Computed values

## Ba4Mg3Ag (space group P4/mmm, tetragonal), (110) surface, 11.9 Å thick film
HISS results
work function: 2.42 eV

## Sc4Pd2NiZn (space group R-3m, rhombohedral), v_Ni^0, 32-site supercell
r2SCAN meta-GGA results
density of states within about 0.4 eV of the Fermi level: 0.689 states/eV per atom

## Rb3K3Cd6AsP5 (space group P31m, trigonal)
PET-OMat-S (machine-learned potential) results
transverse speed of sound in a polycrystal: 2.156 km/s
elastic Debye temperature: 227.5 K

## CuMnTe2 (space group P-4m2, tetragonal)
DFT-LDA results
density of states within about 0.4 eV of the Fermi level: 0.452 states/eV per atom
spin polarisation near the Fermi level: 70.54 %
largest spin moment on one atom: 4.395 μB

## Ti2Ni3Cu (space group P-3m1), (11-20) surface, 8.3 Å film
r2SCAN meta-GGA results
mean distance to the nearest neighbour: 2.410 Å
distance between the film's outermost nuclei: 6.346 Å
shortest distance between two atoms: 2.354 Å

## ScGeNbO6 (space group P4_2nm, tetragonal)
DD-RSH-CAM results
calculated widest gap near the Fermi level: 4.795 eV
calculated gap between filled and empty levels: 4.795 eV

## Sr2Ca (space group I4/mmm)
HSE12 results
remark: doubtful
mean Fermi velocity: 4.622 10⁵ m/s

## LaYGeSe (space group R3m, rhombohedral)
DFT (PBEsol) results
elastic Debye temperature: 273.7 K